First-principles data

gas-phase dissociative ionization e⁻ + Si(allyl)Cl3 → SiCl3⁺ + allyl + 2 e⁻
functional: r²SCAN-D4//ωB97X-D3(BJ)
remark: not checked against measurements
thermochemical threshold energy at 0 K: 10.87 eV

the aqueous equilibrium [Ca(H2O)9]²⁺ + C2H6O7P2²⁻ ⇌ [Ca(C2H6O7P2)(H2O)5] + 4 H2O, ligand, in any protonation state: 1-hydroxyethane-1,1-diphosphonate
functional: ωB97M-V/C-PCM//B3LYP-D4 with no outer waters
remark: the same calculation in ωB97M-V/SMD missed its lab check
log10 of the binding constant at 25 °C: 17.1

gaseous RhF2⁻, anion of: rhodium difluoride
functional: ωB97M-V//ωB97X-D3(BJ)
ground-state spin multiplicity: 3

process TiH2Cl(g) + e⁻ → TiHCl(g) + H⁺(g) + 2e⁻
functional: PBE0-D3(BJ)//ωB97X-D3(BJ)
remark: not checked against measurements
thermochemical threshold energy at 0 K: 16.04 eV